First-principles data

Within r²SCAN + spin-orbit coupling, orthorhombic barium aluminum phosphide (Ba₃AlP₃) (space group Cmce, No. 64) is found to have a valence spin splitting of 0.00 meV, a valence spin splitting coefficient α of 0.00 eV Å, a conduction spin splitting of 0.00 meV and a conduction spin splitting coefficient α of 0.00 eV Å.
Within r²SCAN + spin-orbit coupling, monoclinic C₃H₅N₅ (space group P2₁/c, No. 14) is found to have a valence spin splitting of 0.00 meV, a valence spin splitting coefficient α of 0.00 eV Å, a conduction spin splitting of 0.00 meV and a conduction spin splitting coefficient α of 0.00 eV Å.
Within r²SCAN + spin-orbit coupling, triclinic potassium silver oxide (K₇Ag₃O₈) (space group P1, No. 1) is found to have a valence spin splitting of 1 meV and a conduction spin splitting of 0.00 meV.
Within r²SCAN + spin-orbit coupling, K4BrCl3 (space group Cmmm) is found to have a valence spin splitting of 0.00 meV, a valence spin splitting coefficient α of 0.00 eV Å, a conduction spin splitting of 0.00 meV and a conduction spin splitting coefficient α of 0.00 eV Å.
Within r²SCAN + spin-orbit coupling, weberite (AlMgNa₂F₇) is found to have a valence spin splitting of 0.00 meV, a valence spin splitting coefficient α of 0.00 eV Å, a conduction spin splitting of 0.00 meV and a conduction spin splitting coefficient α of 0.00 eV Å.
Within r²SCAN + spin-orbit coupling, hexagonal ScH₂Br₃ (space group P6₃/mmc, No. 194) is found to have a valence spin splitting of 0.00 meV, a valence spin splitting coefficient α of 0.00 eV Å, a conduction spin splitting of 0.00 meV and a conduction spin splitting coefficient α of 0.00 eV Å.
Within r²SCAN + spin-orbit coupling, (C4H10O2N)Cl·H2O (space group P1) is found to have a valence spin splitting of 22 meV, a valence spin splitting coefficient α of 0.08 eV Å and a conduction spin splitting of 1 meV.
tetragonal rubidium silver carbide (RbAgC₂) (space group P4/mmm, No. 123) was studied in r²SCAN + spin-orbit coupling, where its valence spin splitting equals 0.00 meV, its valence spin splitting coefficient α equals 0.00 eV Å, its conduction spin splitting equals 0.00 meV and its conduction spin splitting coefficient α equals 0.00 eV Å.
Within r²SCAN + spin-orbit coupling, KBiZn4O7 (space group P63mc) is found to have a valence spin splitting of 4 meV and a conduction spin splitting of 0.00 meV.
Within r²SCAN + spin-orbit coupling, monoclinic barium hexathiodiphosphate(IV) (space group P2₁/c, No. 14) is found to have a valence spin splitting of 0.00 meV, a valence spin splitting coefficient α of 0.00 eV Å, a conduction spin splitting of 0.00 meV and a conduction spin splitting coefficient α of 0.00 eV Å.
Within r²SCAN + spin-orbit coupling, orthorhombic LiH₆I (space group Immm, No. 71) is found to have a valence spin splitting of 0.00 meV, a valence spin splitting coefficient α of 0.00 eV Å, a conduction spin splitting of 0.00 meV and a conduction spin splitting coefficient α of 0.00 eV Å.
Within r²SCAN + spin-orbit coupling, RbGa(SeO3)(SeO4) (space group R-3m) is found to have a valence spin splitting of 0.00 meV, a valence spin splitting coefficient α of 0.00 eV Å, a conduction spin splitting of 0.00 meV and a conduction spin splitting coefficient α of 0.00 eV Å.